Calculated properties

* (111)-oriented Si slab with one Si-H bond per top atom, to which 0.9 HCl per nm² is then added, recoil ejection of Cl from the surface, primary knock-on atom Cl, 0.15 Å deeper than the outermost atom, 1 Cl–Si bond to the slab, directed along the normal toward vacuum, 1.15 nm² cell, 0 K: r2SCAN (remark: this method missed its lab check on differences between elements' cohesive energies) single-point removal energy of neutral Cl with no geometry optimization 4.16 eV
* amorphous indium gallium zinc oxide with an atomic ratio of In:Ga:Zn = 10:1:1, In atom (bonded to 6 O; 3.98 Å from the defect) at interstitial H (charge -1; as a hydroxyl; nearest metals Zn at 2.5 Å, In at 2.6 Å, In at 2.7 Å, In at 3.4 Å and In at 3.6 Å): r2SCAN (remark: such values missed their lab check, which had only other elements; a learned potential made the glass; it may ionize in a larger cell; metals trap two of the electrons, and in HSE06 such forms are almost never as stable as charge +1; includes a lasting rearrangement of the glass) ¹¹⁵In NQCC (C_Q) -252 MHz, η (EFG) 0.46